freestanding HfO2 membrane with (001) faces and 2 cation layers, derived from the polar oIII polymorph (Pca2_1), polar axis c, with 2 × (O replaced by 2 F) on each face per 26 Å² cell, faces named by its polarization as cut | r2SCAN+rVV10 (remark: not checked against measurements; the film left that phase as it relaxed, and what it became depends on the search) | bulk-referenced out-of-plane strain between cation planes 1 and 2 (labeled from the face with positive bound polarization charge): 11.3 %
antipolar o-ZrO2 (201) film (Pbca, freestanding, 7 cation layers thick), indexed on a 10.1 × 5.3 × 5.1 Å cell, bare | r2SCAN+rVV10 (remark: this method missed its lab check) | cation interlayer relaxation Δd_1,2 vs. bulk (counted from the surface inward, top and bottom averaged): -4.6 % | cation interlayer relaxation Δd_2,3 vs. bulk (counted from the surface inward, top and bottom averaged): -0.2 % | cation interlayer relaxation Δd_3,4 vs. bulk (counted from the surface inward, top and bottom averaged): -0.6 %